Computed values

| formula | system | theory | remark | result |
|---|---|---|---|---|
| Cu + Tc system (two neutral atoms in free space) | lowest electronic state obtained, classical binary collision, repulsive part of the potential only, copper on technetium at rest, incident energy in the lab frame | scalar-relativistic r²SCAN | not checked against measurements | nuclear stopping power per unit atomic number density at 165 eV 306 eV Å²; nuclear stopping power per unit atomic number density at 495 eV 582 eV Å²; nuclear stopping power per unit atomic number density at 1649 eV 1090 eV Å²; nuclear stopping power per unit atomic number density at 4947 eV 1790 eV Å² |
| reaction Al(N(CH3)2)* + H* → Al* + HN(CH3)2* on Al-terminated Al3Ta(110) | - | harmonic transition-state theory on optB88-vdW//rev-vdW-DF2 | the same calculation in rev-vdW-DF2 missed its lab check on barriers; a lower minimum lies just before the saddle | common logarithm of the rate constant of the forward reaction in s⁻¹ per site, at 200 °C and unit coverages 3.6; common logarithm of the rate constant of the forward reaction in s⁻¹ per site, at 300 °C and unit coverages 5.5; common logarithm of the rate constant of the forward reaction in s⁻¹ per site, at 400 °C and unit coverages 6.8 |